Task: estimate the r2SCAN+rVV10 result for a (10-11) slab of hexagonal Ga3Lu (#194).
Answer: vacuum work function 4.21 eV

Task: estimate the r²SCAN result for a (2 0 -1) slab of monoclinic Hf3GaYGdN3 (#12).
Answer: vacuum work function 3.64 eV

Task: estimate the r²SCAN result for the (10-1) surface of BaIrAs2 (P21/m).
Answer: vacuum work function 3.86 eV

Task: estimate the r²SCAN result for the (01-12) surface of YAl2Si2 (P-3m1).
Answer: vacuum work function 4.27 eV

Task: estimate the r²SCAN result for the (11-2) surface of NiTi2S4 (C2/m).
Answer: vacuum work function 4.95 eV

Q: What does r2SCAN+rVV10 give for a (11-28) slab of hexagonal RhEr2As2 (#194)?
A: The vacuum work function is 4.10 eV.

Task: estimate the r²SCAN result for a (1 1 1) slab of tetragonal Rh5Sc3B2 (#127).
Answer: vacuum work function 3.69 eV

Q: What does r²SCAN give for a (11-20) slab of hexagonal WB3 (#187)?
A: The vacuum work function is 4.50 eV.

Task: estimate the r²SCAN result for a (01-13) slab of trigonal Al3Ag2C (#164).
Answer: vacuum work function 3.99 eV

Q: What does r2SCAN+rVV10 give for a (-1 3 2) slab of triclinic Ti16N17 (#2)?
A: The vacuum work function is 2.96 eV.

Q: What does r²SCAN give for the (100) surface of PdSbO4 (I41md)?
A: The vacuum work function is 6.49 eV.

Q: What does r²SCAN give for a (20-21) slab of hexagonal Pd3Mn (#194)?
A: The vacuum work function is 4.70 eV.